Simulation summary

Compound  Space group  Theory  Spin splitting of the valence band [meV]  Coefficient α of the SOC-induced valence-band spin splitting [eV Å]  CB spin splitting [meV]  CB spin-splitting coefficient α [eV Å]
K3Na(SO3)2  P-3m1  r2SCAN + SOC  0.00  0.00  0.00  0.00
C7H7CaNO6  C2/c  r2SCAN + SOC  0.00  0.00  0.00  0.00